Calculated properties

Compound  System  Functional  Remark  ν̃_harm [1/cm]
α-cristobalite SiO2(101) with 4.9 single silanols per nm²  band of the O-H stretch of hydrogen-bonded OH bonded to Si (the higher in wavenumber of 2 such; one mode per cell) at the reacting site after the step Mg-O-H* + Hf(NMe2)4 → Mg-O-Hf(NMe2)3* + HNMe2 (earlier: MgCp2 binds at O-H and loses Cp as CpH, then H2O replaces the grafted group's Cp with OH, releasing CpH), 1.6 nm² cell  rev-vdW-DF2  such values missed their lab check in r2SCAN+rVV10; the product may have lower forms  3455